DFT results

According to r2SCAN+rVV10//rev-vdW-DF2, Ru–OH bond cleavage in adsorbed Ru(OH), giving Ru* + OH*, on Ru(0001) (remark: the same calculation in rev-vdW-DF2 missed its lab check) has a forward activation barrier from the adsorbed reactant of 0.84 eV.
At the r2SCAN+rVV10 level, Pca2₁ ZrO2 with 12.5% Lu on cation sites, compensated by vacancies on 3.12% of O sites (stress-free, one quasi-random Zr28Lu4O62 cell, single domain, axis 1 the long one and 3 along the polarization as counted from fluorite) shows an elastic stiffness coefficient C33, clamped-ion contribution of 419 GPa.
At the HSE06 on r2SCAN geometries level, a Ga atom (neighbours O at 1.81, 1.82 and 1.85 Å; nearest metal Zn at 3.05 Å; 1.92 Å from the defect) at an O vacancy (charge +1; the missing O was bonded to 2 Ga and 2 Zn; nearest metals Ga at 1.7 Å, Ga at 1.9 Å, Zn at 2.5 Å, Zn at 3.3 Å and Zn at 3.7 Å) in reduced-density amorphous InGaZnO4 (ρ = 5.24 g cm⁻³) (remark: a learned potential made the glass; this form is never the stable one in HSE06) shows a s contribution to the local spin moment in the PAW sphere of 0.031 electrons, a p contribution to the atom's net spin in its projector augmented-wave (PAW) sphere of 0.054 electrons and a spin-up minus spin-down d occupation in the atom's PAW sphere of 0.016 electrons.
According to ωB97X-D3(BJ), the transition state for gas-phase abstraction from SiH3N(CH3)2 by atomic hydrogen to give SiH3N(CH2)(CH3) and H2 (doublet path) has an interatomic distance R(C-H) of the cleaving bond of 1.29 angstrom, a Mayer bond order of the scissile carbon–hydrogen bond of 0.58, an incipient H–H bond length of 1.03 angstrom and a Mayer bond order of the nascent H–H bond of 0.40.